HSE06 run on monoclinic BaYCuSe3 (space group P2_1/m), (010) surface plane, 8.2 Å film finished: CBM depth below vacuum = 2.7 eV
LAK run on orthorhombic Cs2PdSb2 (space group Cmcm), (010) surface plane, 7.5 Å film finished: CBM depth below vacuum = 1.3 eV
r2SCAN run on tetragonal Zr2N2O (space group I4/mmm), (100) surface plane, 12.0 Å film finished: CBM depth below vacuum = 2.5 eV
r2SCAN run on SiS, nanosheet finished: CBM depth below vacuum = 4.7 eV
r2SCAN+D3(BJ) run on Rb2PdO2 (space group Cmc21), (010) surface, 22.3 Å film finished: CBM depth below vacuum = 1.3 eV
HISS+SOC run on trigonal RaCa2As2 (space group P-3m1), (11-20) surface plane, 12.2 Å film finished: CBM depth below vacuum = 2.4 eV
r2SCAN run on ReSeTe, neutral vacancy on the selenium sublattice (site 1 of 2) in a sheet, 36-atom cell finished: CBM depth below vacuum = 4.3 eV
HSE06 run on Sr2V2O7, (110)-oriented film, about 12 Å thick (on the ordered crystal's own axes), with S for the outermost O finished: CBM depth below vacuum = 3.6 eV
vdW-DF-cx run on trigonal CsYCdBr6 (space group P312), (11-20) surface plane, 14.3 Å film finished: CBM depth below vacuum = 3.8 eV
r2SCAN+D3(BJ) run on monoclinic InAl2Sb3 (space group Cc), (010) surface plane, 20.0 Å film finished: CBM depth below vacuum = 3.9 eV
PBEsol run on fergusonite LuNbO4 (space group C2/c), (010) surface plane, 10.8 Å film finished: CBM depth below vacuum = 3.8 eV
r2SCAN+D3(BJ) run on monoclinic ZrV2SnSe8 (space group C2), nanosheet, 2 layers finished: CBM depth below vacuum = 5.7 eV
r2SCAN run on hexagonal AlB2N3 (space group P6_3/mcm), nanosheet, 2 layers finished: CBM depth below vacuum = 1.5 eV
HSE06 run on W2Mo3S2Se8, sheet finished: CBM depth below vacuum = 3.6 eV
HSE06 run on rhombohedral BaPb2C2O6F2 (space group R-3m), nanosheet, 1 layer finished: CBM depth below vacuum = 1.0 eV
r2SCAN run on monoclinic MgAgInSe3 (space group Cm), (010) surface plane, 6.4 Å film finished: CBM depth below vacuum = 4.1 eV